Computed values

crystal & symmetry & system & method & remark & result \\
\hline
clean Ir(111) surface & - & band of the in-plane vibration of H bonded to three Ir (the lower in wavenumber of 2 such; one mode per cell) at the reacting site after the step Ru(EtCp)2 → C14H17Ru* + H* (Ru(EtCp)2 dissociates at a C-H bond of an ethyl's CH3), 1.0 nm² supercell & r2SCAN+rVV10 & such values missed their lab check in r2SCAN+rVV10; the product may have lower forms & harmonic vibrational frequency 664 cm-1; harmonic wavenumber after deuteration (H → D) 469 cm-1 \\
clean Ru(0001) surface & - & band of the C-H stretch of CH bonded to two C and two Ru (one mode per cell) at the reacting site before the step C5H5* → C5H4* + H* (earlier: Cp is adsorbed alone), 1.0 nm² supercell & r2SCAN+rVV10 & such values missed their lab check in r2SCAN+rVV10 & harmonic vibrational frequency 3113 cm-1; anharmonic vibrational frequency in the Morse approximation 2980 cm-1; harmonic wavenumber after deuteration (H → D) 2298 cm-1 \\
amorphous SiO$_2$ surface carrying 4.1 × 10¹⁴ OH/cm² & - & band of the Si-O stretch of OH bonded to Si (mixed with the motion of the slab's own bonds; the lower in wavenumber of 2 such; 4 modes per cell) at the reacting site before the step O-H* + SiMe3(NMe2) → O-SiMe2(NMe2)* + CH4, 1.5 nm² supercell & PBEsol & such values missed their lab check in r2SCAN+rVV10; one small patch, and a learned potential made the glass & intensity-weighted ⟨ν̃_harm⟩ 944 cm-1 \\
amorphous InGaZnO$_4$ surface carrying 6.9 × 10¹⁴ OH/cm² & - & band of the wag of CH2 bonded to C and Zn (mixed with the rock of CH3 bonded to C; one mode per cell) at the reacting site before the step O-H* + O-ZnEt* → (O)2Zn* + C2H6 (earlier: ZnEt2 binds at O-H and loses Et as C2H6), 1.2 nm² supercell & rev-vdW-DF2 & such values missed their lab check in r2SCAN+rVV10; one small patch, and a learned potential made the glass & harmonic vibrational frequency 1156 cm-1 \\
clean Al(111) surface & - & band of the umbrella of CH3 bonded to Al (one mode per cell) at the reacting site after the step SiMe3* → SiMe2* + Me* (earlier: SiMe3(NMe2) dissociates at its bond to NMe2), 1.1 nm² supercell & PBEsol & such values missed their lab check in r2SCAN+rVV10; the product may have lower forms & harmonic vibrational frequency 1125 cm-1 \\
alpha-Al$_2$O$_3$ & R$\bar{3}$c & complex of a carbon dopant on an oxygen site and a zinc dopant on an aluminum site, charge +2, C1 symmetry, local vibrational mode: the 2nd highest of 2, an asymmetric O-C-O stretch & r²SCAN & its lab check passed, but had no case like this & harmonic frequency 934 cm-1; harmonic frequency with ¹³C substituted for ¹²C at the defect C atom 916 cm-1 \\
cubic Y$_2$O$_3$ & Ia$\bar{3}$ & complex of a hafnium dopant on an yttrium site and interstitial oxygen, charge -1, C1 symmetry, local vibrational mode: the 2nd highest of 3 & HSE06 at r2SCAN's lattice & its lab check passed, but had no case like this; may lie within the host's longitudinal optical band & harmonic frequency 638 cm-1 \\
Si(100)-(2×1), with one H on each dimer atom & - & band of the bend of CH bonded to two C and Hf (the 6th highest in wavenumber of 6 such; 2 modes per cell) at the reacting site after the step Si-H* + Hf(MeCp)2Me(OMe) → Si-Hf(MeCp)2(OMe)* + CH4, 1.2 nm² cell & rev-vdW-DF2 & the product may have lower forms & intensity-weighted ⟨ν̃_harm⟩ 777 cm-1 \\
ferroelectric orthorhombic HfO$_2$ & - & complex of a hydrogen interstitial defect and a hydrogen interstitial defect, charge -2, C1 symmetry, local vibrational mode: the 5th highest of 6, shared by the defect's H and H & r²SCAN & - & harmonic frequency 1074 cm-1 \\
Mo(110) bearing 0.5 ML O at threefold hollow sites in a (2×1) arrangement & - & gain peak (mostly the up-and-down vibration of H bonded to three Mo) in the infrared difference spectrum (after less before, reacting groups only, field normal to the surface, 20 cm-1 line width) of the step H2O → OH* + H* (H2O dissociates at a bond to H), 1.1 nm² supercell & r2SCAN+rVV10 & such values missed their lab check in r2SCAN+rVV10; the product may have lower forms & harmonic vibrational frequency 1394 cm-1 \\
zinc-blende GaP & F-43m & Cd on Ga's site next to N on P's site, charge -1, C3v symmetry, local vibrational mode: the 2nd highest of 2 & HSE06 at r2SCAN's lattice & - & harmonic mode frequency ω (64-site supercell, Brillouin zone sampled at one point) 452 cm-1 \\
4H-SiC(0001), with one OH on each top Si atom & - & band of the bend of OH bonded to Si (7 modes per cell) at the reacting site before the step O-H* + Hf(NMe2)4 → O-Hf(NMe2)3* + HNMe2, 1.0 nm² cell & r2SCAN+rVV10 & an idealized termination & intensity-weighted ⟨ν̃_harm⟩ 1038 cm-1; harmonic wavenumber after deuteration (H → D) 769 cm-1 \\
bare monoclinic ZrO2(-111) & - & band of the antisymmetric C-H stretch of CH3 bonded to N (the lower in wavenumber of 2 such; one mode per cell) at the reacting site after the step SiMe3(NMe2) → SiMe3* + NMe2*, 1.3 nm² cell & rev-vdW-DF2 & such values missed their lab check in r2SCAN+rVV10; the product may have lower forms & harmonic vibrational frequency 2912 cm-1 \\
(0001) surface of β-Si$_3$N$_4$ bearing 6.0 NH$_2$ and 6.0 NH per square nanometer & - & band of the antisymmetric N-H stretch of NH2 bonded to Hf (2 modes per cell) at the reacting site after the step N-Hf(NH2)(NEtMe)2* + NH3 → N-Hf(NH2)2(NEtMe)* + HNEtMe (earlier: Hf(NEtMe)4 binds at N-H and loses NEtMe as HNEtMe, then NH3 replaces the grafted group's NEtMe with NH2, releasing HNEtMe), 1.5 nm² supercell & r2SCAN+rVV10 & such values missed their lab check in r2SCAN+rVV10; the product may have lower forms & intensity-weighted ⟨ν̃_harm⟩ 3583 cm-1; anharmonic vibrational frequency in the Morse approximation 3424 cm-1; harmonic wavenumber after deuteration (H → D) 2638 cm-1 \\
wurtzite ZnO & P63mc & N on O's site next to a vacancy of O, charge +1, Cs symmetry, local vibrational mode: the highest of 3 found about its light atoms & r²SCAN & its lab check passed, but had no case like this & harmonic frequency 705 cm-1; localised-mode wavenumber in the harmonic approximation for ¹⁵N rather than ¹⁴N on the defect's N site 685 cm-1 \\
OH/H-terminated AlN(10$\bar{1}$0) (one OH on each surface Al, one H on each surface N) & - & band of the symmetric C-H stretch of CH3 bonded to Si (3 modes per cell) at the reacting site after the step O-H* + SiMe3(NMe2) → O-SiMe3* + HNMe2, 0.9 nm² supercell & r2SCAN+rVV10 & the product may have lower forms & intensity-weighted ⟨ν̃_harm⟩ 3002 cm-1; anharmonic vibrational frequency in the Morse approximation 2874 cm-1; harmonic wavenumber after deuteration (H → D) 2157 cm-1 \\